Simulation summary

With WC, we obtain for RbCd4P2As [R-3m] a K_0 of 49 GPa.
Calculations on a neutral Ti-on-Hf antisite in HfTiNi2Cu2In2 [P-4m2] (32-atom cell) with DFT-r2SCAN yield an average outward displacement of the defect's nearest neighbors of -0.045 Å and a maximum host-atom displacement Δr_max of 0.050 Å.
With r2SCAN+SOC, we obtain for a neutral Cu vacancy in ZrCuAl2 [P4/mmm] (32-atom cell, from the pure elements) (remark: doubtful: it includes the strain energy of another functional's geometry) a defect formation enthalpy ΔH_f of 1.71 eV.
With DFT-PBEsol, we obtain for a Cl substitutional on S (4-fold site) in Sc2MnS4 [C2/m] (1 in 16) (remark: doubtful) a net μ_spin per cell of 0.319 μ_B and a largest on-site spin moment of 4.028 μ_B.
Calculations on a sheet of SnGeS3 [P21/c] (2 layers) with MS-B86bl yield a valence band maximum below the vacuum level of 5.47 eV.
With PET-MAD-S 1.6 (machine-learned potential), we obtain for Ti2Mo2Ru [I4/mmm] a K_0 of 164 GPa.
Calculations on a (110) film of MgYPt2 (about 7 Å thick, with Cd for the outermost Mg) with HSE03+SOC (remark: doubtful) yield a work function Φ of 3.96 eV.
Calculations on a Ti substitutional on Sn in HfSnS4 [C2/m] (1 in 6) with HSE06+D3(BJ) yield a computed largest spacing between adjacent energy levels near the Fermi level of 1.137 eV and a computed ε(lowest unoccupied) − ε(highest occupied) of 1.137 eV.
With DFT-HSE06, we obtain for a La4YGa5(1 0 1) slab [P4/mmm] (3.6 Å film) a DOS near E_F (about ±0.2 eV) of 1.013 states/eV per atom.
Calculations on an Y2CuGa(1 1 0) slab [Fm-3m] (7.4 Å film) with DFT-PBEsol yield a DOS near E_F (about ±0.2 eV) of 0.737 states/eV per atom.
Calculations on a neutral Ir interstitial in Ir2HgO6 [P-31m] (27-atom cell, from the pure elements) with SCAN (remark: doubtful: it includes the strain energy of another functional's geometry) yield a defect formation enthalpy ΔH_f of 0.34 eV.
With optB88-vdW, we obtain for a Nb substitutional on Ta (next to 13 Ta and 1 Te) in a sheet of Ta5Te2 (1 in 20) a work function Φ of 3.94 eV.
Calculations on a neutral F interstitial in K2Li2PbO4 [C2/m] (27-atom cell) with DFT-HSE06 yield a computed ε(lowest unoccupied) − ε(highest occupied) of 2.659 eV, a net μ_spin per cell of 1 μ_B and a largest on-site spin moment of 0.706 μ_B.
With DFT-HSE06, we obtain for the (1 0 0) face of CaO2 (calcium dioxide) [Pna2_1] (3.5 Å film) an electron affinity (EA) of 1.68 eV.
With DFT-HSE06, we obtain for a Sc4ZrNi5(1 0 1) slab [P4/mmm] (6.1 Å film) a work function Φ of 3.80 eV.
With HSE06+D3(BJ), we obtain for Nb2MoWSe8 [Pm] a computed band gap of 0.00 eV.
With PET-OMAD-S (machine-learned potential), we obtain for ZrTiSi [I4/mmm] a volume of 17.2 A^3/atom.
Calculations on Ti3Ni3GeSi2 [P-62m] with MACE-MPA-0 (machine-learned potential) yield a wavenumber of the lowest-lying optical phonon at the Brillouin zone centre (negative if imaginary) of 117.3 cm^-1.
With PBEsol+SOC, we obtain for an Ag substitutional on Au in HfAuN [R-3m] (1 in 8) a ΔE_sub of 0.49 eV.
Calculations on a Br substitutional on O in cubic magnesium dioxide (1 in 32) with SevenNet-l3i5 (machine-learned potential) yield a ΔE_sub of 2.58 eV.
With PET-OMat-S (machine-learned potential), we obtain for a Sc4PdNi2Zn(10-10) slab [R-3m] (3.9 Å film) a surface energy γ of 1.29 J m⁻².
With DFT-PBEsol, we obtain for a BaIn3Bi2(1 1 0) slab [C2/m] (15.9 Å film) a surface energy γ of 0.42 J m⁻².
With DFT-HSE06, we obtain for a neutral Sr-on-Al antisite in SrLa2AlO [P4/mmm] (30-atom cell, from the pure elements) (remark: doubtful: it includes the strain energy of another functional's geometry) a defect formation enthalpy ΔH_f of 3.57 eV.
Calculations on Cs2CaZn2Se4 [C2/m] with DFT-HSE06 yield a G_VRH of 15.66 GPa, a VRH-averaged elastic modulus E of 39.00 GPa, a VRH Poisson's ratio of 0.245, a longitudinal acoustic velocity (polycrystalline average) of 3.181 km/s, a shear sound speed (polycrystalline) of 1.848 km/s and a Debye temperature (elastic) of 195.9 K.